Compound  Symmetry  Case  Functional  Remark  Result
wurtzite ZnO  P63mc  vacancy of Zn next to a vacancy of Zn  r2SCAN meta-GGA  the host may rearrange around v_Zn–v_Zn(-1)  transition level above valence band (-1/-3) 0.69 eV
ferroelectric orthorhombic HfO₂  -  Si_Hf–Sc_Hf  r2SCAN meta-GGA  -  transition level above valence band (0/-1) 0.46 eV; transition level above valence band (-1/-2) 4.17 eV; transition level above valence band (-2/-3) 4.56 eV